Computed values

| Formula | Space group | System | Method | Remark | Result | lab value |
|---|---|---|---|---|---|---|
| hcp Ru | P63/mmc | -2.4% biaxial strain in the (11-20) plane | LDA | - | density of states within about 0.2 eV of the Fermi level 0.733 states/eV per atom; mean Fermi velocity 6.985 10⁵ m/s; energy relative to the unstrained cell 38.82 meV/atom; mean in-plane stress, positive in tension -20.18 GPa | - |
| Ni6CSi2 | P-62m | - | WC | - | density of states within about 0.2 eV of the Fermi level 0.288 states/eV per atom | - |
| Hg4Sb | R-3m, #166 | pressure: 1.5 GPa | PBEsol | - | density of states within about 0.2 eV of the Fermi level 0.369 states/eV per atom | - |
| GaSbSTe2 | R3m, #160 | - | PBE+D3(BJ) | - | density of states within about 0.2 eV of the Fermi level 0.355 states/eV per atom | - |
| PdPtSTe | Pmm2, #25 | - | r2SCAN | doubtful | density of states within about 0.2 eV of the Fermi level 0.106 states/eV per atom | - |
| hcp Fe | P63/mmc, #194 | uniaxially strained by +1.5% along [11-20] | r2SCAN | doubtful | density of states within about 0.2 eV of the Fermi level 1.208 states/eV per atom; mean Fermi velocity 3.673 10⁵ m/s | - |
| Ge | - | two-dimensional crystal | LDA | doubtful | density of states within about 0.2 eV of the Fermi level 0.163 states/eV per atom | - |
| AuAgPdSn | P3m1, #156 | - | PBEsol | - | density of states within about 0.2 eV of the Fermi level 0.451 states/eV per atom | - |
| TaNb2 | Fmmm, #69 | (001) biaxial strain, ε_∥ = -2.4%, ε_⊥ = 0 | LAK | - | density of states within about 0.2 eV of the Fermi level 1.250 states/eV per atom; mean Fermi velocity 5.162 10⁵ m/s | - |
| Co2NiSi6 | Immm, #71 | pressure: 10 GPa | LDA | - | density of states within about 0.2 eV of the Fermi level 0.205 states/eV per atom | - |
| TiOF | R-3m, #166 | (0001) in-plane biaxial strain of +0.5% | AM05 | - | density of states within about 0.2 eV of the Fermi level 0.743 states/eV per atom; spin polarisation near the Fermi level 90.79 %; largest spin moment on one atom 0.913 μB | - |
| TiMoCoAu | P4mm, #99 | (001) in-plane biaxial strain of +1.6% | PBE | - | density of states within about 0.2 eV of the Fermi level 1.067 states/eV per atom; mean Fermi velocity 2.498 10⁵ m/s; energy relative to the unstrained cell 5.800 meV/atom; mean in-plane stress, positive in tension 3.940 GPa | - |
| RuCo3Si4 | R3, #146 | - | LDA | - | density of states within about 0.2 eV of the Fermi level 0.733 states/eV per atom; largest spin moment on one atom 0.000 μB | - |
| LiPt2Sn | Fm-3m, #225 | - | r²SCAN+rVV10 | - | density of states within about 0.2 eV of the Fermi level 0.405 states/eV per atom; mean Fermi velocity 8.543 10⁵ m/s | - |
| TaVSe5 | I4mm, #107 | pressure: 3 GPa | PBE | - | density of states within about 0.2 eV of the Fermi level 0.639 states/eV per atom | - |
| fcc Pt | - | - | r2SCAN | - | density of states within about 0.2 eV of the Fermi level 1.763 states/eV per atom; mean Fermi velocity 4.316 10⁵ m/s; shear modulus (Hill average) 51.01 GPa; Young's modulus (Hill average) 144.1 GPa; elastic constant C11 330.6 GPa; elastic constant C12 243.7 GPa | shear modulus 61 GPa (fcc, commercial purity), Young's modulus 168 GPa (fcc), C11 346.7 GPa (fcc, 298 K), C12 254 GPa (fcc) |
| InS | Fm-3m, #225 | - | r²SCAN+D3(BJ) | - | density of states within about 0.2 eV of the Fermi level 0.464 states/eV per atom; mean Fermi velocity 7.991 10⁵ m/s | - |
| MoVS4 | P-6m2, #187 | - | PBEsol | - | density of states within about 0.2 eV of the Fermi level 0.327 states/eV per atom; spin polarisation near the Fermi level -34.56 %; largest spin moment on one atom 0.599 μB | - |
| ordered HgS0.5Se0.5 | R-3m, #166 | - | PBE | - | density of states within about 0.2 eV of the Fermi level 0.510 states/eV per atom; mean Fermi velocity 4.975 10⁵ m/s | - |
| A15 Nb3Pt | - | uniaxially strained by -1% along [110] | PBEsol | - | density of states within about 0.2 eV of the Fermi level 1.201 states/eV per atom; energy relative to the unstrained cell 1.227 meV/atom; uniaxial stress, positive in tension -2.150 GPa | - |
| TiWN2 | R-3m, #166 | - | PBEsol | - | density of states within about 0.2 eV of the Fermi level 0.520 states/eV per atom; mean Fermi velocity 6.094 10⁵ m/s | - |
| TiTaRuAl | P4mm, #99 | - | r2SCAN | - | density of states within about 0.2 eV of the Fermi level 1.086 states/eV per atom; mean Fermi velocity 2.588 10⁵ m/s | - |
| CaPbO3 | Pm-3m, #221 | - | PBEsol | doubtful | density of states within about 0.2 eV of the Fermi level 0.104 states/eV per atom | - |
| A15 V3Pt | Pm-3n, #223 | - | LDA | - | density of states within about 0.2 eV of the Fermi level 1.411 states/eV per atom | - |
| CoNiCu2 | P3m1 | -3% biaxial strain in the (0001) plane | rSCAN | - | density of states within about 0.2 eV of the Fermi level 0.690 states/eV per atom; mean Fermi velocity 4.270 10⁵ m/s; spin polarisation near the Fermi level -56.90 %; largest spin moment on one atom 1.946 μB | - |
| Ag2Sn3 | P-3m1, #164 | - | LAK | - | density of states within about 0.2 eV of the Fermi level 0.424 states/eV per atom | - |
| ordered TaSe0.5S0.5 | P-6m2, #187 | - | r²SCAN+D3(BJ)-ATM | - | density of states within about 0.2 eV of the Fermi level 0.608 states/eV per atom; mean Fermi velocity 5.603 10⁵ m/s | - |
| Cu2TlSe2 | I4/mmm, #139 | uniaxially strained by +1.5% along [100] | r2SCAN | - | density of states within about 0.2 eV of the Fermi level 0.482 states/eV per atom; energy relative to the unstrained cell 0.882 meV/atom; uniaxial stress, positive in tension 0.928 GPa | - |
| ordered Na0.5Li0.5Ba3N | P-6m2, #187 | (0001) in-plane biaxial strain of +3% | PBEsol | - | density of states within about 0.2 eV of the Fermi level 0.768 states/eV per atom; energy relative to the unstrained cell 6.130 meV/atom; mean in-plane stress, positive in tension 0.799 GPa | - |
| Pt2Al3 | P-3m1 | - | vdW-DF-cx | - | density of states within about 0.2 eV of the Fermi level 0.172 states/eV per atom | - |
| TiBiFe2O6 | R3 | -2.25% uniaxial strain along [11-20], other dimensions held | PBE | doubtful: the cells may differ in a second way, such as a distortion that only some of them made, so their differences needn't come from the stated change | density of states within about 0.2 eV of the Fermi level 0.627 states/eV per atom; spin polarisation near the Fermi level 4.01 %; largest spin moment on one atom 3.378 μB; energy relative to the unstrained cell 2.506 meV/atom; uniaxial stress, positive in tension -5.467 GPa | - |
| CuZn2GaSe4 | R3m, #160 | (0001) in-plane biaxial strain of +2% | rSCAN | - | density of states within about 0.2 eV of the Fermi level 0.250 states/eV per atom | - |